Calculated properties

BaCu2O4 in Cmmm, temperature: 300 by Boltzmann equation in r²SCAN+U => r2SCAN+U BTE lattice thermal conductivity κ$_{lat}$ at 300 K, averaged over x, y and z 11.77 W/(m·K), smallest principal value of the r2SCAN+U lattice thermal conductivity tensor at 300 K 4.29 W/(m·K), ratio of the largest to the smallest principal lattice thermal conductivity at 300 K in r2SCAN with a Hubbard U correction 5.9, mean relative phonon linewidth at 300 K (r2SCAN+U) 1.6 %, κ$_C$/(κ$_P$ + κ$_C$) at T = 300 K (r2SCAN+U phonon BTE) 2.35 %